DFT results

* OH-terminated amorphous SiO2 (4.1 OH nm⁻²), reaction OH* + iPrOH → OiPr* + H2O (iPrOH = isopropanol), 1.45 nm² cell, gas at 10 Pa: transition-state theory on r2SCAN+rVV10 (remark: this method missed its lab check on sticking probabilities; one patch of a glass that a learned potential made; the slab has a lower form) Arrhenius activation energy referenced to the adsorbed state at 250 °C 1.29 eV, log10 of the first-order pre-exponential factor for reaction of the adsorbed species in s⁻¹ at 250 °C 11.5, common logarithm of the forward reaction rate coefficient (per second, from the adsorbed state) at 250 °C -0.8, log10(k_rev/s⁻¹) at 250 °C 5.8, log10 of the reactive sticking coefficient at 250 °C -8.6